- monoclinic HfO2 in P21/c, Al on Hf's site next to N on O's site, charge +2, on the O site with 3 Hf at 2.04 to 2.14 Å, atom: N with 2 O at 1.43 to 1.47 Å, 1 Al at 1.89 Å and 1 Hf at 2.43 Å, part of the defect: PBEsol ΔSCF on r2SCAN geometries (remark: such values missed their lab check) core-level N 1s binding-energy shift (relative to N on O's site at charge -1) 5.80 eV
- silanol-terminated SiO2 (α-cristobalite, (101) face) with 4.9 single ≡Si–OH sites per nm², N atom (in C6H16MoN3; bonded to H and Mo; accepting an H bond from O) of the adsorbed product of the step O-Mo(NtBu)2(NMe2)* → O-Mo(NtBu)(NMe2)(NH)* + Me2C=CH2 (earlier: Mo(NtBu)2(NMe2)2 binds at O-H and loses NMe2 as HNMe2), surface coverage 0.61 nm⁻²: PBEsol ΔSCF on r2SCAN+rVV10 geometries (remark: not checked against measurements; the product may have lower forms) core-level N 1s binding-energy shift (relative to N bonded to C and Mo in gaseous Mo(NtBu)2(NMe2)2) 0.70 eV
- β-trisilicon tetranitride, substitutional antimony impurity at the nitrogen site (Sb_N), charge +2, on the N site with 3 Si at 1.73 Å, atom: N with 3 Si at 1.86 Å and 1 Sb at 2.33 Å, 2.3 Å from the defect: HSE06 ΔSCF on r2SCAN geometries (remark: such values missed their lab check) core-level N 1s binding-energy shift (relative to the same site in the perfect crystal) 2.35 eV, core-level N 1s binding-energy shift (relative to the mean over N's sites in the perfect crystal) 2.05 eV
- wurtzite AlN in P63mc, Mg on Al's site next to interstitial H, charge 0, atom: N with 1 H at 1.03 Å, 3 Al at 1.95 to 1.96 Å and 1 Mg at 2.13 Å, 1.0 Å from the defect: r2SCAN ΔSCF (remark: such values missed their lab check) core-level N 1s binding-energy shift (relative to the perfect crystal) 1.58 eV, initial-state part of the N 1s shift (relative to the perfect crystal) 1.31 eV, final-state (screening) part of the N 1s shift (relative to the perfect crystal) 0.27 eV
- adsorbate-free Ru(0001), N atom (bonded to H, and to 3 Ru of the surface) of intact adsorbed NH, surface coverage 0.99 nm⁻²: r2SCAN ΔSCF on r2SCAN+rVV10 geometries (remark: not checked against measurements) core-level N 1s binding-energy shift (relative to N bonded to 3 H in gaseous NH3, after adding the adsorbate-free surface's work function) -2.85 eV, initial-state part of the N 1s shift (relative to N bonded to 3 H in gaseous NH3, after adding the adsorbate-free surface's work function) 2.50 eV, final-state (screening) part of the N 1s shift (relative to N bonded to 3 H in gaseous NH3, after adding the adsorbate-free surface's work function) -5.35 eV